Computed values

crystal  space group  theory  bulk elastic modulus [GPa]  experimental value
type-II clathrate Si  Fd-3m  DFT (r2SCAN)  83  Si (diamond, Fd-3m): bulk modulus 99 GPa